Computed values

1. Nb-doped WS$_2$ (10^20.65 cm⁻³) grown at 1100 °C with an anion share of 0.5: VASP (PBEsol with hybrid band edges) log10 hole carrier concentration (cm-3) 20.65, acceptor ionization energy E$_A$ 0.186 eV, log10 concentration at the solubility limit (at./cm³) 20.40, solute supersaturation Δμ 0.237 eV
2. As-doped ZnTe (10^20.1 cm⁻³) grown at 1000 °C with an anion share of 0.1: VASP (PBEsol with hybrid band edges) log10 hole carrier concentration (cm-3) 19.86, acceptor ionization energy E$_A$ 0.0495 eV, log₁₀ of the concentration of compensating charges in cm⁻³ 19.7, solute supersaturation Δμ 0.175 eV
3. gallium-doped 4H-SiC with a doping concentration of 10^17.4 cm⁻³, grown at 1400 °C and anion share 0.5: VASP (PBEsol with hybrid band edges) log10 hole carrier concentration (cm-3) 14.66, log₁₀ of the concentration of compensating charges in cm⁻³ 12.96, solute supersaturation Δμ 0.00361 eV
4. 1125 °C-grown Si with 10^19.8/cm³ Ga doping: our DFT code (r2SCAN) log10 hole carrier concentration (cm-3) 19.80, acceptor ionization energy E$_A$ 0.0398 eV, solute supersaturation Δμ -0.307 eV
5. 4H-SiC, doped with 10^18.3 cm⁻³ Al, grown at 1700 °C with anion share 1: VASP (PBEsol with hybrid band edges) log10 hole carrier concentration (cm-3) 16.09, log₁₀ of the concentration of compensating charges in cm⁻³ 13.82, log10 concentration at the solubility limit (at./cm³) 19.64, solute supersaturation Δμ -0.941 eV
6. Zn-doped CuI (10^16.5 cm⁻³) grown at 350 °C with an anion share of 0.7: HSE (33% exact exchange) defect energies in mass action log10 hole carrier concentration (cm-3) 19.96
7. crystal of SnO with lithium doping of 10^15.8 per cm³, thermally annealed at 275 °C following 400 °C growth at anion share 1 under hydrogen at 10^−2.5 bar: VASP (PBEsol) (remark: hydrogen from H2 or its compound with the anion, whichever gives it the lower chemical potential) log10 hole carrier concentration (cm-3) 19.35, acceptor ionization energy E$_A$ 0.0606 eV, log10 concentration at the solubility limit (at./cm³) 18.94, solute supersaturation Δμ -0.441 eV
8. 750 °C-grown Ge with 10^20.02/cm³ Ga doping: our DFT code (r2SCAN) log10 hole carrier concentration (cm-3) 20.02, log10 concentration at the solubility limit (at./cm³) 20.85, solute supersaturation Δμ -0.594 eV
9. ZnTe incorporating 5% MgTe and 10^18 phosphorus atoms per cm³, grown at 500 °C with anion share 0.4 under a hydrogen pressure of 10^−1 bar and subsequently heat-treated at 450 °C: VASP (PBEsol) log10 hole carrier concentration (cm-3) 17.84, solute supersaturation Δμ -0.368 eV
10. Be-doped GaAs (10^19.62 cm⁻³) grown at 725 °C with an anion share of 0: our DFT code (r2SCAN) log10 hole carrier concentration (cm-3) 19.62, log₁₀ of the concentration of compensating charges in cm⁻³ 13.82, solute supersaturation Δμ 0.0353 eV
11. BAs, doped with 10^18.8 cm⁻³ Be, grown at 900 °C with anion share 1: HSE (25% exact exchange, 33% in cubic BN) defect energies in mass action log10 hole carrier concentration (cm-3) 18.80, solute supersaturation Δμ -0.0803 eV
12. GaAs:Zn,S ([Zn] = 10^20.52 cm⁻³, [S] = 10^17.3 cm⁻³) grown at 1000 °C with anion share 0.68: our DFT code (r2SCAN) log10 hole carrier concentration (cm-3) 20.52, log₁₀ of the concentration of compensating charges in cm⁻³ 17.08, log10 concentration at the solubility limit (at./cm³) 20.82, solute supersaturation Δμ -0.225 eV
13. GaSe, doped with 10^17.2 cm⁻³ Cd, grown at 900 °C with anion share 1 and 10^−2.5 bar of hydrogen: VASP (PBEsol) log10 hole carrier concentration (cm-3) 16.81, log₁₀ of the concentration of compensating charges in cm⁻³ 16.93, solute supersaturation Δμ -0.305 eV
14. Zn-doped GaSb (10^19.4 cm⁻³) grown at 500 °C with an anion share of 0.65: HSE (33% exact exchange) defect energies in mass action log10 hole carrier concentration (cm-3) 19.40, log₁₀ of the concentration of compensating charges in cm⁻³ 13.56, solute supersaturation Δμ -0.442 eV
15. GaAs, doped with 10^15.4 cm⁻³ Mg, grown at 600 °C with anion share 0.5 and 10^−1 bar of hydrogen, annealed at 450 °C: our DFT code (r2SCAN) log10 hole carrier concentration (cm-3) 15.40, solute supersaturation Δμ -0.862 eV
16. MoTe2, doped with 10^18.5 cm⁻³ Sb, grown at 650 °C with anion share 0: VASP (PBEsol with hybrid band edges) log10 hole carrier concentration (cm-3) 17.32, acceptor ionization energy E$_A$ 0.216 eV, solute supersaturation Δμ -0.167 eV